First-principles data

With DD-r2SCAN, we obtain for O(C)–C(Si) in 3C-SiC (global-minimum configuration found for each charge state) (remark: not checked against measurements) a relaxation volume (charge state +2, electron reservoir at the VBM) of -8.9 Å^3, a relaxation volume (charge state +2, electron reservoir at the CBM) of -9.5 Å^3, a linear strain dependence of the formation energy under in-plane biaxial tension on (001), defect charge +2, Fermi level pinned at the valence band edge of 175 meV/%, a lowest slope of formation energy vs. tensile strain among defect orientations, uniaxial stress along [110], charge +2, Fermi level at the valence band maximum of 11 meV/% and a formation energy change per unit tensile strain under [110] uniaxial stress, highest value over orientations, q = +2, E_F at the valence band maximum of 174 meV/%. With HSE06 hybrid DFT, we obtain for the F(O) defect in monoclinic HfO2 in No. 14 (global-minimum configuration found for each charge state) (remark: not checked against measurements) an Ω_rel at q = 0 of 2.2 Å^3.